First-principles data

formula, space group, case, theory, result
monoclinic InPd4Pt2, "C2/m, no. 12", -, WC, density of states within about 0.2 eV of the Fermi level 0.958 states/eV per atom
tetragonal Ru4VHf5, "P4/mmm, no. 123", "(110) surface, 6.8 Å film", DFT (r2SCAN), density of states within about 0.2 eV of the Fermi level 0.660 states/eV per atom; spin polarisation near the Fermi level -6.71 %; largest spin moment on one atom 2.723 μB
tetragonal Ag3AuY2, "P4mm, no. 99", "(110) surface, 7.8 Å film", SOGGA, density of states within about 0.2 eV of the Fermi level 0.701 states/eV per atom
TaIr3, R-3m, "(0001) surface, 4.5 Å film", HSE12s, density of states within about 0.2 eV of the Fermi level 0.835 states/eV per atom
NiPtFe4, -, "(110)-oriented film, about 8 Å thick (on the ordered crystal's own axes), with Ru for the outermost Fe", WC, density of states within about 0.2 eV of the Fermi level 1.275 states/eV per atom; spin polarisation near the Fermi level -9.74 %; largest spin moment on one atom 2.456 μB
monoclinic La3PSe2, "C2/m, no. 12", "(010) surface, 12.7 Å film", hybrid DFT (HSE06), density of states within about 0.2 eV of the Fermi level 0.411 states/eV per atom
tetragonal RuMo2V3, "P4/mmm, no. 123", "(101) surface, 11.4 Å film", hybrid DFT (HSE06), density of states within about 0.2 eV of the Fermi level 0.529 states/eV per atom
Mo5Ag, P2/m, -, hybrid DFT (HSE06), density of states within about 0.2 eV of the Fermi level 0.443 states/eV per atom
Mo2C, R-3m, "(11-20) surface, 5.9 Å film", DFT (LDA), density of states within about 0.2 eV of the Fermi level 0.885 states/eV per atom
1T-TaS2, -, -, rVV10, density of states within about 0.2 eV of the Fermi level 0.525 states/eV per atom; mean Fermi velocity 5.076 10⁵ m/s
tetragonal Fe2BaSi2, "I4/mmm, no. 139", -, DFT (LDA), density of states within about 0.2 eV of the Fermi level 0.767 states/eV per atom
Pt2PdSi4, R-3m, -, GAM, density of states within about 0.2 eV of the Fermi level 0.323 states/eV per atom
PdFeOTe, P4/nmm, "(100) surface, 7.7 Å film", rMS-RPBEl, density of states within about 0.2 eV of the Fermi level 0.590 states/eV per atom; spin polarisation near the Fermi level -19.61 %; largest spin moment on one atom 3.236 μB
orthorhombic AlGa2PtLa, "Imm2, no. 44", "(100) surface, 4.3 Å film", BEEF-vdW, density of states within about 0.2 eV of the Fermi level 0.928 states/eV per atom
monoclinic IrSrO4, "C2/c, no. 15", "(001) surface, 5.1 Å film", DFT (PBEsol), density of states within about 0.2 eV of the Fermi level 0.780 states/eV per atom
tetragonal Pd4CoFe, "P4/mmm, no. 123", "(110) surface, 7.6 Å film", GAM, density of states within about 0.2 eV of the Fermi level 1.150 states/eV per atom; spin polarisation near the Fermi level -73.48 %; largest spin moment on one atom 3.354 μB
tetragonal MoP, "I41md, no. 109", "(110) surface, 5.6 Å film", BEEF-vdW, density of states within about 0.2 eV of the Fermi level 1.115 states/eV per atom
cubic Bi5Se8, "F-43m, no. 216", "(001) surface, 6.0 Å film", r2SCAN+D4+SOC, density of states within about 0.2 eV of the Fermi level 0.403 states/eV per atom
NbRu4CuAl4, Amm2, -, DFT (PBEsol), density of states within about 0.2 eV of the Fermi level 0.366 states/eV per atom; shear modulus (Hill average) 100.8 GPa; Young's modulus (Hill average) 260.2 GPa; Poisson's ratio (Hill average) 0.291; longitudinal speed of sound in a polycrystal 6.475 km/s; transverse speed of sound in a polycrystal 3.515 km/s
tetragonal TiCeGe, "P4/nmm, no. 129", "(100) surface, 4.0 Å film", DFT (PBEsol), density of states within about 0.2 eV of the Fermi level 3.732 states/eV per atom; spin polarisation near the Fermi level 71.84 %; largest spin moment on one atom 0.880 μB
orthorhombic CuPt2Hf, "Pmmn, no. 59", "(100) surface, 9.1 Å film", BEEF-vdW, density of states within about 0.2 eV of the Fermi level 0.379 states/eV per atom
tetragonal CoIrSrSi2, "I-4m2, no. 119", "(100) surface, 4.0 Å film", DFT (PBEsol), density of states within about 0.2 eV of the Fermi level 0.948 states/eV per atom
mu-Ni7Ta6, -, "(10-11) surface, 12.3 Å film", DFT (LDA), density of states within about 0.2 eV of the Fermi level 1.050 states/eV per atom
CoBaSi2, -, "(100)-oriented film, about 10 Å thick (on the ordered crystal's own axes), with La for the outermost Ba", HISS, density of states within about 0.2 eV of the Fermi level 0.521 states/eV per atom